Simulation summary

Task: estimate the optB88-vdW//rev-vdW-DF2 result for the reaction O2* → 2 O* on Rh(111) precovered with 1.3 (Cp) per nm² (1.57 nm² cell) (remark: not checked against measurements).
Answer: reaction energy with each species adsorbed separately -2.59 eV

Q: What does LC-ωPBE-D3(BJ)/SMD//B3LYP-D4 with no outer waters and a literature proton hydration energy give for the aqueous half-reaction [Co(NH3)6]³⁺ + e⁻ ⇌ [Co(NH3)6]²⁺ (remark: the same calculation in ωB97M-V/SMD missed its lab check; the method's mean absolute error on like measurements is 0.44 V)?
A: The standard reduction potential E° versus the standard hydrogen electrode is 0.22 V.

Q: What does r2SCAN+rVV10 give for GeO2/Ge(001) interface with a nearby oxygen vacancy (0.6 Å into the amorphous GeO2 from interface 1, total charge 0, reaction: Ge-Ge + H2O → Ge-OH + H-Ge) (remark: one path at one site in one model; an end point may not be fully relaxed; may include a change elsewhere in the stack; the path dips below its start; not checked against measurements)?
A: The ETS − EIS is 0.53 eV and the reaction energy ΔEr (EFS − EIS) is -0.44 eV.

Task: estimate the r2SCAN+rVV10 result for Cr(CO)6/W(110), clean surface (associative (non-dissociative) adsorption at 0.88 nm⁻²) (remark: at best metastable, as a reacted form is lower in r2SCAN+rVV10).
Answer: net charge of the adsorbed species by Bader partitioning -3.45 e and Δφ upon adsorption 0.06 eV